DFT results

* TlInS2-II, [0001], [11-20] shear strain component = +6.75%: PBEsol wavenumber of the lowest-lying optical phonon at the Brillouin zone centre (negative if imaginary) 23.59 cm^-1
* GeSi2 (Cm), -0.75% uniaxial strain along [001]: LDA calculated min. direct gap 0.408 eV
* Re2S3Se (P-3m1): PBE+D3(BJ) V/N 17.2 Å3/atom
* orthorhombic MgZnGe2O6 (Pmc21): rigid-ion Morse (force field) V/N 9.3 Å3/atom
* tetragonal Hf2GeSiO8 (I-4m2): revPBE (remark: doubtful: it includes the strain energy of another functional's geometry) E_f -2.71 eV atom⁻¹
* orthorhombic Hf3SiO8 (Immm): PBEsol V/N 11.1 Å3/atom
* cubic BaSrZr2O6 (Fm-3m): PBEsol average electron effective mass 0.49 m_0
* tetragonal Cd2STe (P-4m2), (110) in-plane biaxial strain of +1.5%: GW (G0W0@PBE) calculated min. direct gap 1.000 eV
* orthorhombic Eu2CrMnSb4 (Imm2), fixed Eu2CrMnBi4 cell: PBE calculated energy gap 0.00 eV
* orthorhombic Pt3Fe (Cmmm), (001) in-plane biaxial strain of +3%: LDA (VWN) DOS within ~0.2 eV of EF 1.074 states/eV per atom, spin polarisation in the vicinity of the Fermi level -34.98 %, largest single-site spin moment (m_max) 3.118 Bohr magnetons [expt.: unstrained Pt3Fe (Cu3Au type, Pm-3m): ordered moment = 3.3 μB (for Fe, 0 K, saturation moment)]
* orthorhombic tridymite (SiO2) (C2221), +2.4% biaxial strain in the (001) plane: non-SCC DFTB (tight binding) energy difference ΔE with respect to the unstrained lattice 3.863 meV/atom, avg. in-plane stress (+ = tension) 1.864 GPa
* orthorhombic SnGeSiCO8 (Imm2): PBE (remark: doubtful: it includes the strain energy of another functional's geometry) E_f -1.38 eV atom⁻¹
* tetragonal Ti2Ta2NbCo5 (P4/mmm), (110) in-plane biaxial strain of -1.5%: PET-OMAD-S (machine-learned potential) V/N 13.1 Å3/atom
* monoclinic GeSi2P4 (P21/m), (100) in-plane biaxial strain of -1.2%: PET-OMat-S (machine-learned potential) energy difference ΔE with respect to the unstrained lattice 2.155 meV/atom, avg. in-plane stress (+ = tension) -1.198 GPa
* orthorhombic TaW3O8 (Pmmm): PBEsol (remark: doubtful: it includes the strain energy of another functional's geometry) E_f -2.09 eV atom⁻¹
* tetragonal BaCaHf2O6 (I-42m), fixed SrCaHf2O6 cell: r²SCAN+rVV10 average electron effective mass 1.10 m_0